DFT results

When CsSr₂AsI₂ (P6̄m2) is calculated with GW (G0W0 from LDA), the theoretical smallest direct gap is 1.054 eV.
When diamond (carbon) ((001) biaxial strain, ε_∥ = +3.6%, ε_⊥ = 0) is calculated with GGA-PBE, the theoretical smallest direct gap is 4.822 eV. Measurements on unstrained C (diamond, Fd-3m) find a smallest direct gap of 7.3 eV (298 K).
We ran revPBE on LaTaO4 (Cmc21) and found that its theoretical smallest direct gap is 3.642 eV.
We ran r²SCAN on MoSn2 (P6222) and found that its theoretical smallest direct gap is 0.492 eV.
When ordered Hf₀.₅Zr₀.₅O₂ (P4̄m2) (biaxially strained by +2.4% in the (100) plane) is calculated with GW (G0W0 from PBE), the theoretical smallest direct gap is 5.881 eV.
When Cd2Zn2PbGeO8 (Pmm2) (+4.5% shear strain between [100] and [010]) is calculated with r²SCAN, the theoretical smallest direct gap is 0.700 eV.
When ordered Ba₀.₅Sr₀.₅HfO₃ (P4/mmm) (biaxially strained by +0.8% in the (110) plane) is calculated with PBE0@PBE, the theoretical smallest direct gap is 6.337 eV.
We ran vdW-DF-cx on Ba₃ZrSn₂O₉ (Cmmm) (with the lattice vectors of Ba₃ZrTi₂O₉) and found that its theoretical smallest direct gap is 2.969 eV.
When ZrO2 (P42/nmc) (+3.6% uniaxial strain along [110]) is calculated with GW (G0W0 from PBE), the theoretical smallest direct gap is 5.281 eV. As measured, ZrO2 (tetragonal, P42/nmc) has a smallest direct gap of 5.87 eV (film, nanostructure, 5 nm layers in Al2O3 nanolaminate, Al2O3 absorption subtracted, optical transmission and reflection).
When anatase (titanium(IV) oxide) (biaxially strained by -1% in the (001) plane) is calculated with GFN1-xTB (tight binding), the theoretical smallest direct gap is 1.801 eV. In the lab, unstrained TiO2 (anatase, I41/amd) shows a smallest direct gap of 3.5 eV.
When ScBiO₃ (P6₃/mmc) is calculated with GW (G0W0 from PBE), the theoretical smallest direct gap is 2.970 eV.
We ran GGA-PBE on strontium zirconium oxide (Imma) and found that its theoretical smallest direct gap is 3.697 eV.
We ran HSE on ScZnGaO₄ (R3m) (with the lattice vectors of ScZnInO₄) and found that its theoretical smallest direct gap is 2.904 eV.
We ran HSE on LiBiZr2O6 (P4/mmm) and found that its theoretical smallest direct gap is 3.727 eV.
When ordered PbZr₀.₅Ti₀.₅O₃ (Pmm2) (biaxially strained by +2.4% in the (010) plane) is calculated with HSE, the theoretical smallest direct gap is 3.764 eV.
When fluorite-type mercury difluoride is calculated with GGA-PBE, the theoretical smallest direct gap is 0.948 eV.